Computed values

Task: estimate the r2SCAN+U result for Ca₃Fe₃O₈ (space group P2/m).
Answer: magnetization M 0.3 μB/atom

Q: What does DFT (r2SCAN) give for Na₂CaSiO₄ (space group Pc)?
A: The magnetization M is 0.0 μB/atom.

Task: estimate the the RPA on formation and cohesion (on PBEsol's orbitals) result for La₂Pt₂Pb (space group P4/mbm).
Answer: formation energy E_f at the RPA level -1.00 eV atom⁻¹

Task: estimate the r2SCAN+rVV10 result for Cd₃Si₈P₈Br₆ (space group P312).
Answer: calculated bandgap energy 1.5 eV

Q: What does DFT (r2SCAN) give for Zr₂Mn₃Si (space group R3̄m)?
A: The calculated bandgap energy is 0.0 eV.

Task: estimate the r2SCAN+U result for TlMnCl₃ (space group Pnma).
Answer: largest site-resolved magnetic moment 4.47 μ_B, magnetization 0.00 T and energy by which FM order is favored over the best competing order -35 meV per magnetic atom
Measurements on TlMnCl3 (phase not stated) find an ordered moment of 4.7 μB (for Mn, 4.2 K, neutron diffraction).

Task: estimate the r2SCAN+U result for BiNiO₃ (space group R3c).
Answer: magnetization M 0.2 μB/atom

Task: estimate the DFT (r2SCAN) result for LiVSi₂O₆ (space group C2/c) (bands: r2scan).
Answer: W (frontier d-orbital bandwidth) 0.77 eV, magnitude of the largest tight-binding hopping matrix element of the frontier d bands 0.231 eV and frontier d-level spread 0.22 eV

Q: What does r2SCAN+U give for NaFeO3 (space group Pm-3m)?
A: The magnetization M is 0.9 μB/atom.

Task: estimate the DFT (r2SCAN) result for Li2IrSb (space group F-43m).
Answer: shear modulus 37 GPa and modulus of elasticity 100 GPa

Task: estimate the DFT (r2SCAN) result for Cs₃InSn₄ (space group Cmcm).
Answer: volumetric mass density 4.15 g/cm³, signed distance to the hull of all other phases (positive above) 38 meV/atom and cohesive energy per atom 2.50 eV atom⁻¹

Task: estimate the hybrid DFT (HSE06) result for Li2SiF6 (space group R3).
Answer: magnetization M 0.0 μB/atom

Q: What does DFT (r2SCAN) give for K₃Os₄O₁₂ (space group P4/mmm)?
A: The largest site-resolved magnetic moment is 0.89 μ_B, the magnetization is 0.00 T, the magnitude of the spin polarization at the Fermi level is 0.0 % and the energy by which FM order is favored over the best competing order is -90 meV per magnetic atom.

Q: What does DFT (r2SCAN) give for LiCdP (space group Pnma)?
A: The V/N is 19 Å^3/atom.

Task: estimate the DFT (r2SCAN) result for KHgF3 (space group R-3c).
Answer: volumetric mass density 5.68 g/cm³, signed distance to the hull of all other phases (positive above) 16 meV/atom and cohesive energy per atom 2.95 eV atom⁻¹

Q: What does r2SCAN+rVV10 give for NaBiO₂ (space group C2/c)?
A: The magnetization M is 0.0 μB/atom.